Experimentally, RaF2 (Fm-3m) has a density of 6.74 g/cm³ (CaF2 type, X-ray diffraction).
Task: estimate the r²SCAN result for fluorite-type radium fluoride.
Answer: ρ 6.72 g/cm^3, decomposition energy ΔE_d (compound minus competing phases) -824 meV atom⁻¹ and atomisation energy per atom 5.15 eV per atom

Task: estimate the r2SCAN+U result for Y2Te5O13 (P-1, #2).
Answer: ρ 5.45 g/cm^3 and decomposition energy ΔE_d (compound minus competing phases) -3 meV atom⁻¹

Task: estimate the r²SCAN result for caesium ruthenate (Cs2RuO4) (Pnma, #62).
Answer: ρ 4.51 g/cm^3 and atomisation energy per atom 4.21 eV per atom

Q: What does optB86b-vdW give for InScTe3 (P3m1, #156)?
A: The ρ is 5.44 g/cm^3 and the decomposition energy ΔE_d (compound minus competing phases) is 22 meV atom⁻¹.

Task: estimate the r2SCAN+rVV10 result for InAlSb2 (P-4m2).
Answer: ρ 5.04 g/cm^3, decomposition energy ΔE_d (compound minus competing phases) 8 meV atom⁻¹ and atomisation energy per atom 3.21 eV per atom

Task: estimate the r2SCAN+rVV10 result for Ni3Ca2O8 (C2/m, #12).
Answer: ρ 4.49 g/cm^3, decomposition energy ΔE_d (compound minus competing phases) -12 meV atom⁻¹ and atomisation energy per atom 4.97 eV per atom

Task: estimate the r²SCAN result for Co2GeP (P2_1/c, #14).
Answer: ρ 7.70 g/cm^3, decomposition energy ΔE_d (compound minus competing phases) -33 meV atom⁻¹, atomisation energy per atom 4.55 eV per atom and density of states at the Fermi level 0.17 per eV per atom

When BN (P63/mmc) is measured, the density is 2.25 g/cm³ (layered, graphite-like) and the cohesive energy is 6.6 eV per atom (hexagonal).
Task: estimate the r2SCAN+rVV10 result for h-BN (P63/mmc).
Answer: ρ 2.33 g/cm^3 and atomisation energy per atom 6.96 eV per atom

Task: estimate the r²SCAN result for Ga4Ba (I4/mmm, #139).
Answer: ρ 6.17 g/cm^3, decomposition energy ΔE_d (compound minus competing phases) -121 meV atom⁻¹, atomisation energy per atom 3.19 eV per atom and density of states at the Fermi level 0.25 per eV per atom

Q: What does r2SCAN+U give for V4Ni2O9 (Cc, #9)?
A: The ρ is 5.20 g/cm^3 and the decomposition energy ΔE_d (compound minus competing phases) is 21 meV atom⁻¹.

Task: estimate the r²SCAN result for Hf2NbFe8Al (P3m1).
Answer: ρ 9.29 g/cm^3, decomposition energy ΔE_d (compound minus competing phases) 48 meV atom⁻¹, atomisation energy per atom 5.17 eV per atom and density of states at the Fermi level 0.55 per eV per atom

Task: estimate the r2SCAN+rVV10 result for ordered AlAs0.75P0.25 (P-43m, #215).
Answer: ρ 3.41 g/cm^3, decomposition energy ΔE_d (compound minus competing phases) 4 meV atom⁻¹ and atomisation energy per atom 4.10 eV per atom

Task: estimate the r²SCAN result for Rh2MnSc (P4/mmm, #123).
Answer: ρ 8.36 g/cm^3, decomposition energy ΔE_d (compound minus competing phases) -12 meV atom⁻¹, atomisation energy per atom 5.33 eV per atom and density of states at the Fermi level 0.39 per eV per atom

Task: estimate the r2SCAN+rVV10 result for SrH2Cl4 (Fddd, #70).
Answer: ρ 2.49 g/cm^3, decomposition energy ΔE_d (compound minus competing phases) 46 meV atom⁻¹ and atomisation energy per atom 3.27 eV per atom

In the lab, CaAl2O4 (orthorhombic) shows a density of 2.98 g/cm³ (single crystal).
Task: estimate the r²SCAN result for monocalcium aluminate (CaAl2O4) (P2_1, #4).
Answer: ρ 2.94 g/cm^3, decomposition energy ΔE_d (compound minus competing phases) 15 meV atom⁻¹ and atomisation energy per atom 6.26 eV per atom

Q: What does r²SCAN give for MoZnSr2O6 (P2_1/c, #14)?
A: The ρ is 5.78 g/cm^3, the decomposition energy ΔE_d (compound minus competing phases) is 1 meV atom⁻¹ and the atomisation energy per atom is 5.35 eV per atom.

Task: estimate the r2SCAN+U result for CaMn2SnO6 (P42/n).
Answer: ρ 5.46 g/cm^3, decomposition energy ΔE_d (compound minus competing phases) 65 meV atom⁻¹ and density of states at the Fermi level 0.12 per eV per atom

Task: estimate the r2SCAN+rVV10 result for Bi2Sr5Te2S6 (P-3m1, #164).
Answer: ρ 5.00 g/cm^3, decomposition energy ΔE_d (compound minus competing phases) 9 meV atom⁻¹ and atomisation energy per atom 4.32 eV per atom

When MgSiO3 (R-3) is measured, the density is 3813 kg/m³, or 3.813 g/cm³ (ilmenite).
Task: estimate the r²SCAN result for akimotoite (magnesium metasilicate) (R-3, #148).
Answer: ρ 3.81 g/cm^3, decomposition energy ΔE_d (compound minus competing phases) 109 meV atom⁻¹ and atomisation energy per atom 5.94 eV per atom

Q: What does r²SCAN give for FeTaGe (Pnma, #62)?
A: The ρ is 11.79 g/cm^3, the decomposition energy ΔE_d (compound minus competing phases) is -19 meV atom⁻¹, the atomisation energy per atom is 5.78 eV per atom and the density of states at the Fermi level is 0.44 per eV per atom.

Task: estimate the r²SCAN result for MnFeB3 (Cmcm).
Answer: ρ 6.04 g/cm^3, decomposition energy ΔE_d (compound minus competing phases) 31 meV atom⁻¹, atomisation energy per atom 5.58 eV per atom and density of states at the Fermi level 0.25 per eV per atom

Task: estimate the r²SCAN result for Hf8C3N4 (C2/m, #12).
Answer: ρ 13.20 g/cm^3, decomposition energy ΔE_d (compound minus competing phases) 25 meV atom⁻¹, atomisation energy per atom 7.70 eV per atom and density of states at the Fermi level 0.18 per eV per atom

Q: What does GGA-PBEsol give for CrCeN2 (Pnma, #62)?
A: The ρ is 7.92 g/cm^3, the decomposition energy ΔE_d (compound minus competing phases) is 27 meV atom⁻¹ and the density of states at the Fermi level is 0.24 per eV per atom.

Task: estimate the r2SCAN+rVV10 result for Hg2CdTe2S (Imm2).
Answer: ρ 7.09 g/cm^3, decomposition energy ΔE_d (compound minus competing phases) 61 meV atom⁻¹ and atomisation energy per atom 2.13 eV per atom

Q: What does r²SCAN give for TaBaO3 (Pm-3m, #221)?
A: The ρ is 8.88 g/cm^3, the decomposition energy ΔE_d (compound minus competing phases) is 40 meV atom⁻¹, the atomisation energy per atom is 6.85 eV per atom and the density of states at the Fermi level is 0.23 per eV per atom.

Q: What does r²SCAN give for Nb3GaO9 (C2/c, #15)?
A: The ρ is 3.95 g/cm^3, the decomposition energy ΔE_d (compound minus competing phases) is 155 meV atom⁻¹ and the atomisation energy per atom is 6.25 eV per atom.

Q: What does r²SCAN give for Ir4Y3Ge13 (Pm-3n, #223)?
A: The ρ is 9.06 g/cm^3, the decomposition energy ΔE_d (compound minus competing phases) is 56 meV atom⁻¹, the atomisation energy per atom is 5.07 eV per atom and the density of states at the Fermi level is 0.34 per eV per atom.

Task: estimate the r2SCAN+U result for V2FeAg3O8 (C2/c, #15).
Answer: ρ 5.63 g/cm^3 and decomposition energy ΔE_d (compound minus competing phases) -4 meV atom⁻¹

Q: What does r²SCAN give for AlFeMn2 (Imm2, #44)?
A: The ρ is 6.18 g/cm^3, the decomposition energy ΔE_d (compound minus competing phases) is 25 meV atom⁻¹, the atomisation energy per atom is 3.84 eV per atom and the density of states at the Fermi level is 0.42 per eV per atom.

Measurements on GeS (Pnma) find a density of 4.24 g/cm³ (single crystal, 298 K).
Q: What does rev-vdW-DF2 give for orthorhombic GeS (Pnma)?
A: The ρ is 4.16 g/cm^3 and the decomposition energy ΔE_d (compound minus competing phases) is -82 meV atom⁻¹.

Q: What does r2SCAN+D4 give for C18S2F10 (P-1, #2)?
A: The ρ is 2.15 g/cm^3 and the decomposition energy ΔE_d (compound minus competing phases) is 279 meV atom⁻¹.

Q: What does r²SCAN give for Fe2NiB (I-4)?
A: The ρ is 7.79 g/cm^3, the decomposition energy ΔE_d (compound minus competing phases) is 61 meV atom⁻¹, the atomisation energy per atom is 5.20 eV per atom and the density of states at the Fermi level is 0.60 per eV per atom.